Simulation summary

## V_O with added N near the a-SiO2/a-InGaZnO4 interface (model 2), distance from interface 1 into the amorphous InGaZnO4: 3.2 Å
HSE06 results
remark: one site in one model; a nearby site is lower; a lower state of another sort isn't counted; a lower structure may be missing; not checked against measurements
binding energy E_b referenced to an isolated N atom, positive for a bound state, for the Fermi level at the valence band maximum of amorphous InGaZnO4: 1.19 eV
N binding energy with E_F at midgap of a-InGaZnO4 (free-atom reference, positive = bound): 2.65 eV